When the reaction [C5H7O2]* + Hf(MeCp)2Me(OMe) → Me* + [C5H7O2]Hf(MeCp)2(OMe)* (Hf(MeCp)2Me(OMe) = methoxo(methyl)bis(methylcyclopentadienyl)hafnium) at a full inhibitor layer of acetylacetone (enol) (bound by Hacac + OH* → C5H7O2* + H2O; 3.3 per nm²), less one molecule per cell, on amorphous HfO2 film surface with an areal OH density of 6.7/nm² (simulation cell cross-section 1.19 nm²) is calculated with ωB97M-V//r2SCAN+rVV10 (remark: not checked against measurements; one patch of a glass that a learned potential made), the apparent activation energy relative to the separated reactants is 1.51 eV and the barrier height measured from the adsorbed state is 2.49 eV.

We ran binary-encounter-Bethe (BEB) theory on Hartree-Fock orbitals with an ωB97M-V threshold on gaseous VI3 (name: vanadium triiodide) (remark: not checked against measurements; its ionization threshold is unsure; Hartree-Fock's electronic state may differ from DFT's) and found that its electron-impact total ionization cross section (TICS) at 70 eV is 17.8 Å², its electron-impact total ionization cross section (TICS) at 100 eV is 16.4 Å², its electron-impact total ionization cross section (TICS) at 200 eV is 12.1 Å², its electron-impact total ionization cross section (TICS) at 500 eV is 6.78 Å² and its electron-impact total ionization cross section (TICS) at 1000 eV is 4.03 Å².

When the gas-phase reaction HfCp2Me2 + HF → HfCpMe2F + CpH is calculated with r2SCAN-D4//PBE0-D3(BJ) (remark: not checked against measurements; the barrier from the reactants' complex may be much higher), the one-step activation enthalpy at 298 K relative to the separated reactants is 40.0 kJ mol⁻¹.

When the reaction Mo(CO)6 → Mo(CO)5* + CO at a full inhibitor layer of HCOOH (bound by HCOOH + OH* → CHO2* + H2O; 4.1 per nm²), less one molecule per cell, on amorphous SiO2 with 4.1 OH per nm² (1.45 nm² cell, gas at 10 Pa) is calculated with transition-state theory on HSE06-D3(BJ)//r2SCAN+rVV10 (remark: not checked against measurements; one patch of a glass that a learned potential made; the slab has a lower form; with estimated vibrations), the base-10 logarithm of the per-site net rate in s⁻¹ at 150 °C, assuming no competing reactions is -12.5, the base-10 logarithm of the per-site net rate in s⁻¹ at 250 °C, assuming no competing reactions is -10.0 and the base-10 logarithm of the per-site net rate in s⁻¹ at 350 °C, assuming no competing reactions is -8.3.

When threefold-coordinated Si atom bonded to two Si and one O, close to the interface of HfO2/SiO2 on Si(001) (0.6 Å into the Si from interface 1, the upper (001) face of Si against SiO2, total charge 0, reaction: Si-H + H2O → Si-OH + H2) is calculated with HSE06 (remark: one path at one site in one model; the products have a lower arrangement; not checked against measurements), the activation energy for the reverse reaction, E_a,r is 1.48 eV.

When F⁻-promoted aqueous Si-Si hydrolysis in SiH(SiH3)2-SiH3 (Si cluster model) (associative pathway, 3 additional explicit waters, etchant concentration 1 mol/L) is calculated with ωB97M-V/SMD//B3LYP-D4 (remark: this method missed its lab check), the ΔG‡ component at 25 °C from the electronic energy in vacuum is 5.6 kJ mol⁻¹, the implicit-solvent correction to the activation free energy at 25 °C is 62.6 kJ mol⁻¹, the zero-point energy contribution to the Gibbs free energy of activation at 25 °C is 0.5 kJ mol⁻¹, the thermal correction to ΔH‡ at 25 °C (ZPE not included) is -0.6 kJ mol⁻¹ and the entropic contribution (−TΔS‡) to the Gibbs free energy of activation at 25 °C is 55.0 kJ mol⁻¹.

We ran RPBE on r2SCAN geometries on Co on Cu's site in CuAl2 (space group I4/mcm) (remark: not checked against measurements) and found that its E_sol(Co), μ_Co = E_bulk(Co), μ_Cu = E_bulk(Cu) is -0.67 eV.

When the fragmentation of adsorbed SiI3N(CH3)2 into N(CH3)2 and SiI3 adspecies on Si-terminated Mo3Si(110) is calculated with harmonic transition-state theory on r2SCAN+rVV10//rev-vdW-DF2 (remark: the same calculation in rev-vdW-DF2 missed its lab check on barriers), the log10 of the reverse rate constant in s⁻¹ at 300 °C, per site at unit coverages is -1.3 and the log10 of the reaction probability per gas-surface collision at 300 °C is 0.0.